Simulation summary

adsorbed CH₃C(C)CHC(CH)CH₃ on Ru(101̄5)
functional: rev-vdW-DF2
minimum bond length from adsorbed-species carbon to surface ruthenium: 2.03 angstrom
minimum bond length from adsorbed-species hydrogen to surface ruthenium: 1.81 angstrom
maximum C–C bond distance in the adsorbate: 1.51 angstrom
max. C-H bond length (adsorbate): 1.23 angstrom